With r2SCAN+rVV10, we obtain for a surface O atom (bonded to Si, and to Si of the adsorbate; 0.4 Å below the adsorbate-free surface's top heavy atom) beside the adsorbed product of the step O-SiCl3* + NH3 → O-SiCl2(NH2)* + HCl (earlier: SiCl4 binds at O-H and loses Cl as HCl) on (101) face of alpha-cristobalite SiO<sub>2</sub> carrying 4.9 hydroxyls per square nanometre as single silanols (coverage 0.61 × 10¹⁴ cm⁻²) (remark: the product may have lower forms) a bond distance R(O–Si) of 1.62 Å and an O–Si(ads) bond length of 1.60 Å.